Calculated properties

- molybdenum nickel silicide MoNiSi (Pnma, orthorhombic): r²SCAN real permittivity ε′ at 633 nm 4.1, absorptive part ε_2 of the complex permittivity for 633 nm light 24
- intermetallic Sc3Zn2Al4 (C2/m, monoclinic): r²SCAN real permittivity ε′ at 633 nm 0.71, absorptive part ε_2 of the complex permittivity for 633 nm light 16